Relaxed structures from a DFT study of an Al vacancy near the interface of pseudomorphic Al0.5Ga0.5N on GaN(0001)

They can include metastable forms and reference structures, such as a clean host or a free molecule. Learned potentials proposed many of the starting structures, and made any amorphous part.

A periodic cell (Al79Ga240N320, net moment 3 μB), relaxed in HSE06:
639
Lattice="12.7344 11.0283 0 -12.7344 11.0283 0 0 0 25.6158" pbc="T T T"
N -0.001 1.84 0.728
N -4.779 4.594 0.683
N -1.592 4.597 0.729
N 1.588 4.595 0.682
N 4.777 4.597 0.726
N -6.37 7.35 0.683
N -3.183 7.354 0.727
N -0.004 7.352 0.683
N 3.185 7.354 0.727
N 6.364 7.352 0.682
N -11.142 10.109 0.728
N -7.962 10.107 0.682
N -4.774 10.111 0.727
N -1.595 10.108 0.683
N 1.593 10.111 0.727
N 4.772 10.108 0.682
N 7.96 10.111 0.727
N 11.139 10.108 0.683
N -9.554 12.865 0.668
N -6.365 12.868 0.726
N -3.186 12.865 0.683
N 0.001 12.867 0.727
N 3.18 12.865 0.682
N 6.368 12.867 0.727
N 9.547 12.865 0.684
N -4.778 15.623 0.683
N -1.591 15.624 0.727
N 1.589 15.622 0.683
N 4.776 15.624 0.728
N -3.182 18.382 0.727
N -0.003 18.378 0.683
N 3.184 18.38 0.729
Ga -3.19 3.673 1.336
Ga 0.004 3.68 1.348
Ga 3.177 3.671 1.329
Ga -4.781 6.43 1.336
Ga -1.588 6.437 1.349
Ga 1.586 6.431 1.335
Ga 4.779 6.436 1.348
Ga -9.547 9.193 1.348
Ga -6.373 9.187 1.335
Ga -3.18 9.193 1.349
Ga -0.006 9.188 1.335
Ga 3.187 9.194 1.349
Ga 6.361 9.188 1.335
Ga 9.554 9.193 1.349
Ga -7.967 11.946 1.329
Ga -1.598 11.945 1.336
Ga 4.769 11.944 1.335
Ga 11.136 11.944 1.336
Ga -11.137 11.951 1.343
Ga -4.772 11.95 1.349
Ga 1.596 11.95 1.349
Ga 7.962 11.95 1.349
Ga -6.363 14.708 1.347
Ga -3.189 14.702 1.336
Ga 0.004 14.707 1.349
Ga 3.177 14.701 1.336
Ga 6.371 14.707 1.349
Ga -4.781 17.459 1.336
Ga -1.588 17.464 1.349
Ga 1.586 17.458 1.336
Ga 4.779 17.464 1.35
Ga -0.007 20.215 1.336
N -3.187 3.675 3.297
N 0.001 3.678 3.304
N 3.181 3.675 3.292
N -4.778 6.432 3.296
N -1.591 6.435 3.305
N 1.589 6.433 3.296
N 4.776 6.435 3.304
N -9.55 9.191 3.304
N -6.37 9.189 3.296
N -3.183 9.192 3.304
N -0.003 9.19 3.296
N 3.184 9.192 3.304
N 6.364 9.19 3.296
N 9.551 9.191 3.305
N -11.141 11.949 3.3
N -7.963 11.947 3.292
N -4.775 11.949 3.304
N -1.595 11.946 3.296
N 1.593 11.948 3.304
N 4.772 11.946 3.296
N 7.96 11.948 3.305
N 11.139 11.946 3.296
N -6.366 14.706 3.303
N -3.186 14.703 3.296
N 0.001 14.705 3.305
N 3.181 14.703 3.296
N 6.368 14.705 3.305
N -4.778 17.461 3.296
N -1.591 17.463 3.304
N 1.589 17.46 3.297
N 4.776 17.462 3.305
N -0.003 20.217 3.296
Ga -0.001 1.837 3.93
Ga -4.776 4.596 3.935
Ga -1.594 4.595 3.931
Ga 1.592 4.596 3.933
Ga 4.773 4.594 3.929
Ga -6.367 7.353 3.935
Ga -3.186 7.352 3.932
Ga 0 7.353 3.935
Ga 3.181 7.352 3.931
Ga 6.367 7.353 3.935
Ga -11.144 10.11 3.93
Ga -7.959 10.111 3.933
Ga -4.778 10.109 3.931
Ga -1.592 10.11 3.935
Ga 1.59 10.109 3.932
Ga 4.775 10.11 3.935
Ga 7.957 10.109 3.932
Ga 11.142 10.11 3.935
Ga -9.551 12.867 3.933
Ga -6.37 12.866 3.929
Ga -3.184 12.867 3.935
Ga -0.002 12.866 3.932
Ga 3.183 12.867 3.935
Ga 6.365 12.866 3.932
Ga 9.551 12.867 3.935
Ga -4.776 15.624 3.935
Ga -1.594 15.623 3.932
Ga 1.592 15.624 3.935
Ga 4.773 15.623 3.932
Ga -3.186 18.38 3.932
Ga 0 18.381 3.935
Ga 3.182 18.38 3.931
N -0.001 1.838 5.89
N -4.776 4.595 5.893
N -1.593 4.595 5.891
N 1.591 4.595 5.891
N 4.774 4.595 5.889
N -6.368 7.352 5.893
N -3.185 7.352 5.891
N -0.001 7.353 5.893
N 3.182 7.352 5.891
N 6.366 7.353 5.893
N -11.144 10.109 5.89
N -7.96 10.11 5.891
N -4.777 10.109 5.891
N -1.593 10.11 5.893
N 1.59 10.109 5.891
N 4.774 10.11 5.893
N 7.957 10.109 5.891
N 11.142 10.11 5.893
N -9.552 12.867 5.891
N -6.369 12.866 5.889
N -3.184 12.867 5.893
N -0.001 12.866 5.891
N 3.183 12.866 5.893
N 6.366 12.866 5.891
N 9.55 12.867 5.893
N -4.776 15.624 5.892
N -1.593 15.623 5.891
N 1.591 15.623 5.893
N 4.774 15.623 5.891
N -3.185 18.38 5.891
N -0.001 18.381 5.893
N 3.182 18.38 5.891
Ga -3.185 3.676 6.525
Ga -0.001 3.676 6.524
Ga 3.183 3.676 6.524
Ga -4.776 6.434 6.525
Ga -1.593 6.433 6.525
Ga 1.591 6.433 6.524
Ga 4.774 6.433 6.524
Ga -9.552 9.19 6.524
Ga -6.368 9.191 6.524
Ga -3.185 9.19 6.525
Ga -0.001 9.191 6.525
Ga 3.182 9.19 6.525
Ga 6.366 9.191 6.525
Ga 9.549 9.19 6.525
Ga -11.144 11.947 6.524
Ga -7.96 11.948 6.524
Ga -4.777 11.947 6.524
Ga -1.593 11.948 6.525
Ga 1.59 11.947 6.525
Ga 4.775 11.948 6.526
Ga 7.957 11.947 6.525
Ga 11.142 11.948 6.524
Ga -6.369 14.704 6.524
Ga -3.184 14.705 6.525
Ga -0.002 14.704 6.525
Ga 3.183 14.704 6.526
Ga 6.366 14.704 6.525
Ga -4.776 17.462 6.525
Ga -1.593 17.461 6.525
Ga 1.591 17.462 6.525
Ga 4.774 17.461 6.525
Ga -0.001 20.219 6.524
N -3.185 3.676 8.482
N -0.002 3.676 8.484
N 3.183 3.676 8.481
N -4.776 6.433 8.482
N -1.594 6.433 8.484
N 1.591 6.434 8.482
N 4.774 6.433 8.484
N -9.552 9.19 8.484
N -6.368 9.19 8.482
N -3.185 9.19 8.485
N -0.001 9.191 8.483
N 3.182 9.191 8.485
N 6.366 9.191 8.483
N 9.549 9.19 8.485
N -11.144 11.947 8.484
N -7.96 11.948 8.481
N -4.777 11.947 8.484
N -1.593 11.947 8.482
N 1.59 11.947 8.485
N 4.774 11.947 8.483
N 7.957 11.947 8.485
N 11.142 11.948 8.482
N -6.369 14.704 8.484
N -3.184 14.705 8.482
N -0.001 14.704 8.485
N 3.183 14.704 8.483
N 6.366 14.704 8.485
N -4.776 17.462 8.482
N -1.593 17.461 8.485
N 1.591 17.461 8.482
N 4.774 17.461 8.484
N -0.001 20.219 8.482
Ga -0.002 1.837 9.117
Ga -4.776 4.596 9.116
Ga -1.595 4.595 9.117
Ga 1.592 4.596 9.114
Ga 4.773 4.595 9.117
Ga -6.368 7.353 9.115
Ga -3.186 7.352 9.118
Ga -0.001 7.353 9.115
Ga 3.181 7.352 9.117
Ga 6.367 7.353 9.115
Ga -11.145 10.109 9.117
Ga -7.959 10.11 9.114
Ga -4.778 10.109 9.117
Ga -1.592 10.11 9.116
Ga 1.589 10.109 9.118
Ga 4.775 10.11 9.116
Ga 7.957 10.109 9.118
Ga 11.142 10.11 9.115
Ga -9.551 12.867 9.114
Ga -6.369 12.866 9.117
Ga -3.184 12.867 9.115
Ga -0.002 12.866 9.118
Ga 3.183 12.867 9.116
Ga 6.365 12.866 9.118
Ga 9.55 12.867 9.115
Ga -4.775 15.624 9.114
Ga -1.594 15.623 9.118
Ga 1.592 15.624 9.116
Ga 4.773 15.622 9.118
Ga -3.186 18.38 9.118
Ga 0 18.381 9.115
Ga 3.181 18.379 9.117
N -0.004 1.837 11.077
N -4.775 4.596 11.073
N -1.597 4.594 11.076
N 1.593 4.597 11.071
N 4.772 4.595 11.077
N -6.367 7.353 11.072
N -3.188 7.351 11.078
N 0 7.354 11.072
N 3.18 7.351 11.077
N 6.369 7.354 11.072
N -11.147 10.108 11.077
N -7.958 10.111 11.071
N -4.779 10.108 11.077
N -1.591 10.111 11.073
N 1.588 10.108 11.079
N 4.776 10.11 11.073
N 7.956 10.108 11.079
N 11.143 10.111 11.072
N -9.55 12.868 11.072
N -6.37 12.865 11.077
N -3.182 12.868 11.072
N -0.004 12.865 11.078
N 3.184 12.867 11.073
N 6.363 12.865 11.079
N 9.551 12.868 11.072
N -4.773 15.626 11.071
N -1.595 15.622 11.078
N 1.593 15.624 11.073
N 4.772 15.621 11.078
N -3.187 18.38 11.078
N 0.001 18.381 11.072
N 3.18 18.378 11.076
Ga -3.187 3.675 11.715
Ga -0.001 3.678 11.701
Ga 3.18 3.676 11.713
Ga -4.779 6.431 11.715
Ga -1.592 6.435 11.704
Ga 1.588 6.433 11.714
Ga 4.776 6.436 11.703
Ga -9.55 9.19 11.701
Ga -6.37 9.188 11.714
Ga -3.183 9.191 11.705
Ga -0.004 9.189 11.716
Ga 3.184 9.191 11.705
Ga 6.364 9.189 11.716
Ga 9.552 9.192 11.705
Ga -11.142 11.949 11.704
Ga -7.962 11.946 11.713
Ga -4.774 11.948 11.703
Ga -1.595 11.946 11.715
Ga 1.592 11.948 11.705
Ga 4.772 11.946 11.716
Ga 7.96 11.948 11.705
Ga 11.138 11.946 11.714
Ga -6.365 14.706 11.7
Ga -3.187 14.703 11.715
Ga 0.001 14.705 11.705
Ga 3.18 14.703 11.716
Ga 6.368 14.705 11.705
Ga -4.778 17.461 11.715
Ga -1.591 17.463 11.705
Ga 1.588 17.46 11.715
Ga 4.776 17.462 11.704
Ga -0.004 20.217 11.714
N -3.215 3.659 13.683
N 0.028 3.696 13.654
N 3.153 3.66 13.682
N -4.807 6.415 13.683
N 1.56 6.418 13.681
N -1.563 6.452 13.659
N 4.806 6.454 13.657
N -9.521 9.205 13.653
N -6.397 9.172 13.681
N -3.155 9.209 13.66
N -0.032 9.174 13.683
N 3.213 9.208 13.66
N 6.337 9.174 13.683
N 9.582 9.209 13.66
N -7.989 11.93 13.682
N -1.622 11.93 13.683
N 4.744 11.93 13.683
N 11.111 11.93 13.681
N -11.112 11.966 13.66
N -4.744 11.964 13.657
N 1.622 11.965 13.659
N 7.989 11.965 13.659
N -6.334 14.724 13.653
N -3.214 14.687 13.682
N 0.03 14.722 13.659
N 3.152 14.686 13.683
N 6.397 14.722 13.659
N -4.805 17.446 13.682
N 1.561 17.443 13.683
N -1.562 17.479 13.659
N 4.805 17.478 13.659
N -0.032 20.201 13.681
Ga -0.001 1.843 14.272
Al -4.778 4.594 14.264
Ga -1.591 4.598 14.277
Al 1.586 4.597 14.259
Ga 4.781 4.6 14.271
Al -6.37 7.351 14.264
Ga -3.183 7.354 14.278
Al -0.003 7.353 14.264
Ga 3.185 7.354 14.278
Al 6.366 7.353 14.264
Ga -11.14 10.107 14.272
Al -7.961 10.105 14.259
Ga -4.775 10.111 14.278
Al -1.595 10.109 14.264
Ga 1.593 10.111 14.278
Al 4.774 10.109 14.265
Ga 7.962 10.112 14.278
Al 11.142 10.11 14.266
Al -9.551 12.867 14.258
Ga -6.361 12.871 14.271
Al -3.185 12.866 14.263
Ga 0.002 12.868 14.277
Al 3.182 12.865 14.264
Ga 6.369 12.867 14.278
Al 9.549 12.866 14.264
Al -4.775 15.625 14.263
Ga -1.589 15.625 14.277
Al 1.59 15.622 14.264
Ga 4.777 15.624 14.277
Ga -3.181 18.383 14.278
Al -0.002 18.38 14.265
Ga 3.185 18.381 14.277
N 0.027 1.862 16.226
N -4.81 4.576 16.16
N -1.567 4.614 16.236
N 1.552 4.578 16.151
N 4.811 4.614 16.225
N -6.401 7.331 16.16
N -0.036 7.335 16.16
N 6.336 7.336 16.16
N -3.158 7.37 16.236
N 3.211 7.367 16.238
N -11.11 10.122 16.226
N -7.995 10.085 16.151
N -4.751 10.127 16.237
N -1.627 10.092 16.161
N 1.619 10.125 16.236
N 4.742 10.09 16.161
N 7.989 10.127 16.236
N 11.113 10.093 16.163
N -3.215 12.849 16.159
N 3.151 12.847 16.161
N 9.518 12.848 16.16
N -9.579 12.851 16.166
N -6.334 12.89 16.225
N 0.029 12.883 16.236
N 6.395 12.882 16.236
N -4.804 15.608 16.16
N -1.562 15.64 16.235
N 1.559 15.603 16.16
N 4.803 15.638 16.236
N -3.153 18.399 16.236
N -0.032 18.362 16.16
N 3.212 18.394 16.236
Ga -3.195 3.671 16.804
Al 0.002 3.682 16.798
Ga 3.175 3.669 16.785
Ga -4.786 6.427 16.803
Al -1.59 6.439 16.8
Ga 1.579 6.428 16.805
Al 4.782 6.437 16.799
Al -9.546 9.191 16.798
Ga -6.38 9.183 16.805
Al -3.181 9.195 16.801
Ga -0.012 9.187 16.804
Al 3.188 9.193 16.801
Ga 6.359 9.187 16.804
Al 9.558 9.196 16.801
Ga -7.971 11.945 16.785
Ga -1.601 11.943 16.804
Al 1.597 11.95 16.8
Ga 4.765 11.942 16.804
Ga 11.136 11.945 16.808
Al -11.134 11.953 16.78
Al -4.771 11.953 16.799
Al 7.964 11.951 16.8
Al -6.359 14.71 16.794
Ga -3.191 14.7 16.803
Al 0.005 14.707 16.8
Ga 3.174 14.698 16.804
Al 6.371 14.706 16.8
Ga -4.783 17.459 16.804
Al -1.586 17.465 16.8
Ga 1.581 17.454 16.804
Al 4.78 17.462 16.8
Ga -0.005 20.214 16.808
N -11.308 11.852 18.642
N 0.02 3.704 18.697
N 3.15 3.932 18.693
N -1.564 6.458 18.696
N 4.821 6.475 18.694
N -9.518 9.194 18.697
N -3.15 9.211 18.696
N 3.217 9.213 18.695
N 9.585 9.211 18.696
N -7.757 11.793 18.693
N -4.719 11.968 18.694
N 1.626 11.967 18.695
N 7.987 11.969 18.695
N -6.321 14.733 18.692
N 0.034 14.722 18.695
N 6.399 14.722 18.695
N -1.56 17.476 18.695
N 4.809 17.473 18.696
N -3.221 3.658 18.764
N -4.805 6.407 18.764
N 1.543 6.441 18.765
N -6.387 9.145 18.765
N -0.037 9.181 18.764
N 6.338 9.18 18.764
N -1.618 11.931 18.764
N 4.741 11.929 18.764
N 11.091 11.932 18.766
N -3.211 14.687 18.764
N 3.151 14.683 18.764
N -4.804 17.448 18.765
N 1.558 17.436 18.764
N -0.039 20.182 18.766
Al -4.784 4.588 19.334
Ga -1.598 4.606 19.336
Ga 4.824 4.623 19.349
Al -6.369 7.331 19.335
Ga -3.181 7.359 19.334
Al -0.019 7.365 19.335
Ga 3.19 7.359 19.332
Al 6.37 7.362 19.334
Ga -4.769 10.114 19.332
Al -1.601 10.111 19.333
Ga 1.599 10.115 19.333
Al 4.769 10.107 19.333
Ga 7.969 10.118 19.334
Al 11.139 10.107 19.332
Ga -6.321 12.896 19.35
Al -3.177 12.866 19.334
Ga 0.011 12.87 19.334
Al 3.177 12.861 19.333
Ga 6.371 12.87 19.334
Al 9.534 12.864 19.334
Al -4.77 15.628 19.334
Ga -1.581 15.627 19.334
Al 1.586 15.615 19.334
Ga 4.782 15.622 19.335
Ga -3.172 18.388 19.334
Al -0.009 18.367 19.334
Ga 3.189 18.37 19.336
Ga -0.017 1.864 19.355
Al 1.535 4.626 19.354
Al -7.962 10.047 19.354
Ga -11.129 10.082 19.355
N -4.813 4.573 21.227
N 1.543 4.585 21.235
N -6.403 7.325 21.228
N -0.041 7.338 21.228
N 6.335 7.337 21.227
N -7.994 10.073 21.235
N -1.629 10.091 21.227
N 4.74 10.09 21.226
N 11.106 10.089 21.227
N -3.214 12.848 21.227
N 3.147 12.845 21.226
N 9.509 12.848 21.228
N -4.808 15.605 21.227
N 1.556 15.6 21.227
N -0.037 18.354 21.228
N 0.014 1.86 21.305
N -1.567 4.615 21.298
N 4.816 4.622 21.3
N -3.157 7.371 21.297
N 3.213 7.371 21.295
N -11.117 10.112 21.305
N -4.747 10.127 21.296
N 1.621 10.127 21.296
N 7.989 10.129 21.296
N -6.325 12.89 21.3
N 0.031 12.884 21.296
N 6.394 12.883 21.296
N -1.561 15.639 21.297
N 4.804 15.638 21.297
N -3.152 18.398 21.296
N 3.213 18.393 21.298
N -9.586 12.847 21.418
Ga 3.174 3.697 21.845
Ga -7.947 11.93 21.845
Ga -3.197 3.67 21.867
Al -0.002 3.681 21.877
Ga -4.786 6.424 21.867
Al -1.591 6.439 21.868
Ga 1.577 6.438 21.868
Al 4.783 6.446 21.868
Al -9.549 9.187 21.877
Ga -6.372 9.176 21.869
Al -3.18 9.194 21.866
Ga -0.013 9.189 21.866
Al 3.188 9.195 21.865
Ga 6.357 9.188 21.865
Al 9.555 9.194 21.866
Al -11.168 11.933 21.858
Al -4.763 11.95 21.868
Ga -1.6 11.943 21.866
Ga 4.763 11.941 21.865
Ga 11.121 11.94 21.868
Al 1.597 11.95 21.866
Al 7.96 11.951 21.867
Al -6.358 14.711 21.874
Ga -3.193 14.699 21.866
Al 0.005 14.706 21.867
Ga 3.172 14.697 21.865
Al 6.37 14.706 21.867
Ga -4.784 17.458 21.866
Al -1.588 17.462 21.867
Ga 1.58 17.452 21.866
Al 4.779 17.46 21.868
Ga -0.018 20.204 21.868
N -3.22 3.657 23.825
N 0.031 3.698 23.768
N 3.149 3.668 23.82
N -4.81 6.412 23.825
N 1.555 6.419 23.825
N -1.559 6.455 23.763
N 4.811 6.458 23.762
N -9.517 9.207 23.768
N -6.399 9.167 23.825
N -3.149 9.211 23.761
N -0.035 9.173 23.824
N 3.218 9.212 23.761
N 6.332 9.172 23.824
N 9.584 9.21 23.761
N -7.984 11.923 23.82
N -1.625 11.928 23.824
N 4.74 11.928 23.824
N 11.103 11.927 23.826
N -11.12 11.961 23.762
N -4.738 11.967 23.762
N 1.626 11.968 23.761
N 7.991 11.968 23.762
N -6.331 14.726 23.765
N -3.218 14.685 23.825
N 0.034 14.724 23.762
N 3.149 14.684 23.824
N 6.401 14.724 23.762
N -4.81 17.443 23.824
N 1.556 17.44 23.825
N -1.558 17.48 23.762
N 4.81 17.48 23.763
N -0.038 20.195 23.826
Ga -0.001 1.841 24.392
Al -4.781 4.592 24.401
Ga -1.59 4.6 24.393
Al 1.586 4.596 24.398
Ga 4.78 4.601 24.39
Al -6.371 7.348 24.401
Ga -3.18 7.356 24.391
Al -0.006 7.353 24.4
Ga 3.188 7.357 24.391
Al 6.364 7.352 24.4
Ga -11.141 10.108 24.392
Al -7.962 10.105 24.399
Ga -4.77 10.112 24.391
Al -1.597 10.108 24.4
Ga 1.596 10.113 24.39
Al 4.771 10.108 24.399
Ga 7.963 10.113 24.391
Al 11.136 10.106 24.401
Al -9.556 12.864 24.375
Ga -6.361 12.869 24.39
Al -3.187 12.865 24.4
Ga 0.005 12.869 24.391
Al 3.179 12.864 24.399
Ga 6.37 12.869 24.391
Al 9.544 12.864 24.401
Al -4.779 15.623 24.401
Ga -1.587 15.626 24.391
Al 1.587 15.62 24.4
Ga 4.779 15.625 24.391
Ga -3.179 18.384 24.391
Al -0.006 18.376 24.401
Ga 3.188 18.38 24.393
